{"compound": "Na2SiH6", "space_group": "Fm-3m, cubic", "method": "r2SCAN meta-GGA", "ΔE(VB1–VB2) [eV]": 2.03}
{"compound": "BiNbZr", "space_group": "I4/mmm, tetragonal", "method": "r2SCAN meta-GGA", "number of electrons in occupied 6p states per Bi atom": 3.6, "band center ε_6p − EF of occupied Bi states [eV]": -3.79}